DFT results

Br2 I1 Li1 (space group #194), uniaxially strained by -2% along [11̄00]
functional: r²SCAN
unit-cell parameter a: 4.169 Å
cell parameter along the c axis: 16.34 Å
D_calc: 3.910 g/cc
average distance from each atom to its closest neighbor: 2.732 Å
shortest Br–X distance (X in the first shell): 2.725 Å
largest Br–ligand distance in the first coordination shell: 2.794 Å

As1 Sr1 Zn1 (space group #12), in the unit cell of SrZnP
functional: GGA-PBEsol
remark: without LO-TO splitting
maximum zone-center phonon frequency (no LO-TO splitting): 215 cm⁻¹

F6 Li2 Si1 (space group #162)
functional: r²SCAN
theoretical smallest direct gap: 9.840 eV

MgYRh4 (space group F-43m)
functional: GGA-PBEsol
remark: without LO-TO splitting
maximum zone-center phonon frequency (no LO-TO splitting): 303 cm⁻¹

Al1 Au1 Ti1 (space group #216), in the unit cell of HfAuAl
functional: DD-r2SCANH
theoretical smallest direct gap: 1.071 eV

α-PbO2-type SnO₂ (space group #60), (001) in-plane biaxial strain of +0.8%
functional: CHGNet 0.3.0 (machine-learned potential)
strain energy per atom: 0.975 meV per atom
mean in-plane stress (negative in compression): 1.526 GPa

Au1 Si2 Sr1 Zn1 (space group #119)
functional: GGA-PBEsol
electron-phonon resistivity at 300 K: 15.6 μΩ-cm

Al1 Ga3 N3 P1 (space group #6)
functional: MACE-MPA-0 (machine-learned potential)
bulk elastic modulus: 106 GPa